{"formula": "α-cristobalite SiO2(101) with a single-silanol density of 4.9 nm⁻²", "case": "band of the Hf-N stretch of N bonded to two C and Hf (mixed with the torsion of CH3 bonded to C; one mode per cell) at the reacting site after the step O-H* + Hf(NEt2)4 → O-Hf(NEt2)3* + HNEt2, lateral cell size 1.6 nm²", "xc": "rev-vdW-DF2", "remark": "not checked against measurements; the product may have lower forms; less sure, as it couples to atoms that were held", "infrared intensity per cell for polarization perpendicular to the surface [km/mol]": 0.1}